DFT results

TS2 (Hf–O bond cleavage, HfO2 model cluster Hf(OH)3-OHf(OH)3, aqueous F⁻ etchant), 6 further explicit waters, etchant at 1 mol/L, a path on which the metal first binds the new group; at this point: Hf-O breaks; B3LYP-D4/C-PCM; Hf-O bond distance (bond to the leaving group) 2.979 Å; modulus of the imaginary frequency ωi 72 cm^-1
the second intermediate in the aqueous cleavage of the Hf-O bond of Hf(OH)3-OY(OH)2(H2O) (a cluster model of doped or mixed HfO2) by H2O2 (keeping its O-O bond), 3 further explicit waters, etchant at 1 mol/L, a path on which the metal first binds the new group; at this point: with the bond whole and a new group other than water on the metal; B3LYP-D4/C-PCM; Hf-O bond distance (bond to the leaving group) 2.170 Å